{"formula": "Mg2CdHgTe4", "sg": "Cm", "case": "+2% biaxial strain parallel to (010)", "xc": "PET-OMat-S (machine-learned potential)", "E_strained − E_unstrained [meV atom⁻¹]": 4.838, "mean biaxial stress (tension positive) [GPa]": 1.096}
{"formula": "Cu3NbS2Te2", "sg": "Cmm2", "xc": "PET-OMat-S (machine-learned potential)", "B_0 [GPa]": 65}
{"formula": "InSbCl3I3", "sg": "P3", "xc": "r2SCAN+D3(BJ)", "remark": "doubtful", "harmonic average of the effective mass of holes over crystal directions [m_e]": 1.984}
{"formula": "rock-salt TiN", "sg": "Fm-3m", "xc": "r²SCAN", "remark": "without LO-TO splitting", "top zone-centre optical mode [cm-1]": 526}
{"formula": "Nb2Mo2S5Se3", "sg": "P3m1", "case": "+2.4% biaxial (0001) strain at constant perpendicular cell length", "xc": "GFN1-xTB (tight binding)", "DOS within ~0.4 eV of E_F [states/eV per atom]": 0.558}
{"formula": "CSi5N8", "sg": "F-43m", "xc": "PET-OMAD-S (machine-learned potential)", "remark": "without LO-TO splitting", "top zone-centre optical mode [cm-1]": 1044}
{"formula": "K2Cu2Cl3Br3", "sg": "Cm", "xc": "PET-OMat-S (machine-learned potential)", "remark": "without LO-TO splitting", "top zone-centre optical mode [cm-1]": 286}
{"formula": "InAlPAs", "sg": "R3m", "case": "-0.5% biaxial strain parallel to (0001)", "xc": "r²SCAN", "harmonic average of the effective mass of holes over crystal directions [m_e]": 0.212}
{"formula": "Pb4SSe3", "sg": "Imma", "xc": "PET-OMAD-S (machine-learned potential)", "enthalpy of formation [eV per atom]": -0.53}
{"formula": "ScInAl2O6", "sg": "R3", "xc": "SevenNet-0 (machine-learned potential)", "polycrystalline shear modulus in the Voigt-Reuss-Hill approximation [GPa]": 86.34, "E_Hill [GPa]": 221.7, "single-crystal elastic constant C11 [GPa]": 340.1, "single-crystal elastic constant C12 [GPa]": 152.7, "single-crystal elastic constant C13 [GPa]": 93.59, "single-crystal elastic constant C33 [GPa]": 228.1}
{"formula": "PbSrHf2O6", "sg": "Fm-3m", "xc": "PBEsol", "remark": "without LO-TO splitting", "top zone-centre optical mode [cm-1]": 868}
{"formula": "NbMo2CrN4", "sg": "P2/m", "case": "+0.75% [100] uniaxial strain", "xc": "PBEsol", "DOS within ~0.2 eV of E_F [states/eV per atom]": 0.531, "spin polarization P close to the Fermi level [%]": -5.54, "E_strained − E_unstrained [meV atom⁻¹]": 0.730, "uniaxial normal stress (compression negative) [GPa]": 3.394}